Formula & System & Method & Remark & Result \\
\hline
dried amorphous SiO2, with strained, exposed Si and 1.4 free OH per nm² & N atom (bonded to 2 C and Hf, and to Si of the surface) of intact adsorbed Hf(NEtMe)4, coverage 0.69 per nm² & r2SCAN on r2SCAN+rVV10 geometries & one small patch, and a learned potential made the glass; the surface is metastable, as it has a lower form; at best metastable, as a reacted form is lower & ground-state q$_{Bader}$(N) -1.45 e; QTAIM charge of N in the presence of the core hole, including the hole's charge -1.29 e; Bader electrons gained by the adsorbate upon core-hole creation (overestimates the charge transfer) 0.16 \\
amorphous InGaZnO4 of low density (5.24 g/cm³) & Zn atom (neighbours O at 1.93, 1.95 and 2.03 Å; H at 1.85 Å; nearest metal In at 2.96 Å; 1.85 Å from the defect) at an O vacancy holding one H (charge +1; as H on metal; the missing O was bonded to 1 In and 2 Zn; nearest metals In at 1.9 Å, Zn at 2.2 Å, Zn at 2.3 Å, Zn at 3.3 Å and In at 4.1 Å) & r2SCAN ΔSCF & not checked against measurements; a learned potential made the glass; includes a lasting rearrangement of the glass; without the cell's charged background, about 0.2 eV higher per unit of positive charge & Zn 2p core-level shift (CLS) from the mean Zn binding energy in the pristine film 0.16 eV \\